Computed values

Pb2 Pd1 [Fm-3m] / PBE / mass density 10.89 g/cc / decomposition energy (negative if stable) 30 meV per atom / crystal binding energy relative to isolated atoms 3.37 eV per atom / electronic DOS g(E_F) 0.51 per eV per atom
Be1 Cl6 Li1 Tl1 [P1] / r2SCAN+rVV10 / mass density 3.66 g/cc / decomposition energy (negative if stable) 59 meV per atom / crystal binding energy relative to isolated atoms 3.15 eV per atom
Pd3 Se2 Tl2 [R-3m] / r2SCAN / mass density 9.88 g/cc / decomposition energy (negative if stable) -18 meV per atom / crystal binding energy relative to isolated atoms 3.47 eV per atom / electronic DOS g(E_F) 0.50 per eV per atom
Cu1 P4 Si3 [Pmm2] / r2SCAN / mass density 3.15 g/cc / crystal binding energy relative to isolated atoms 4.07 eV per atom / electronic DOS g(E_F) 0.191 per eV per atom
Li2Bi [Cmcm], compare: structure / BEEF-vdW / E_f (BEEF-vdW) -0.421 eV per atom / BEEF-vdW ensemble standard deviation of the formation energy 0.128 eV per atom / standard deviation σ of ΔE vs. the lower-energy crystal structure in the trial report 9 meV per atom / proportion of the ensemble in which it is energetically favoured over the lower-lying structure from its trial report 0.0 %
C3 O9 Sr2 Tl2 [I213] / at 0 K, r2SCAN / largest component of the clamped Pockels tensor 3.36 pm/V / largest product of refractive index cubed and clamped Pockels coefficient 19.3 pm/V / constant-strain n³r normalised by the permittivity along the field for the most favourable direction 1.60 pm/V
B1 O4 Sm1 Sr1 [P-6m2] / r2SCAN (remark: 4f levels left out) / calculated smallest direct band-gap energy E_g,dir 3.38 eV
Bi2 Li4 O5 [Cmcm] / r2SCAN / m*_DOS,e 1.80 m_0 / electron effective mass in the lightest direction 0.17 m_0 / electron effective mass in the heaviest direction 45.71 m_0 / energy separation to the next conduction band at the CBM 0.05 eV / m*_DOS,h 5.85 m_0 / effective hole mass m_h* along the direction of smallest mass 3.79 m_0
Tm2AlGe2 [P4/mbm] / PBEsol, Reuss's bound at 300 K / B_R (300 K, PBEsol) 82.5 GPa
ordered Cd0.5Zn0.5BeTe2 [I-4] / vdW-DF3-opt2 / E_f -0.36 eV per atom
As2 La1 Zn2 [P-3m1] / phonons alone in PBEsol, at 300 K / electron λ_mfp(300 K) 4.4 nm
lithium hexafluorogallate (Li3GaF6) [C2/m] / PBEsol / ε_∞ 2.12 / frequency of the softest optical mode at the Brillouin-zone center -156 cm-1 / ω_max(Γ) with LO–TO splitting 631 cm-1
BaSrTi2O6 [Cm] / r2SCAN (remark: without LO-TO splitting) / highest Γ-point phonon frequency 750 cm-1
LaMg3 [Fm-3m] / isotropic Eliashberg theory in PBEsol / superconducting critical temperature T_c from the isotropic Eliashberg equations 0.0 K
Ba2 Br1 H3 [P-3m1] / r2SCAN / E_f -1.16 eV per atom
Ba1 O12 U4 [Im-3m] / r2SCAN / largest atomic magnetic moment 0.90 Bohr magnetons / magnetic polarization J 0.00 T
ordered InSe0.5S0.5 [R-3m] / PBE / net spin moment 0.00 μB per atom
N1 Nb1 S1 [Pmmn] / evGW0 / calculated E_gap 1.09 eV
cesium bromodiiodide (CsI2Br) [R3m] / r2SCAN / E_f -1.02 eV per atom
ordered Sr1.5Ca0.5SiS4 [P1] / r2SCAN / low-frequency dielectric constant 12.3
demicheleite-(I) (bismuth sulfoiodide) / r2SCAN+rVV10 with independent particles and r2SCAN+rVV10's gap / high-frequency dielectric constant ε_∞ in the independent-particle approximation 9.77 / polarization anisotropy of the absorption onset 0.22 eV
Tl2MnTcCl6 [C2/m] / r2SCAN+rVV10 / mass density 5.44 g/cc / decomposition energy (negative if stable) 191 meV per atom / crystal binding energy relative to isolated atoms 3.40 eV per atom
F2 Ge1 O1 Sn1 [C2/m] / rev-vdW-DF2 / mean atomic volume 18.0 Å3/atom
epsilon1-copper germanide [Pmmn] / r2SCAN / net spin moment 0.00 μB per atom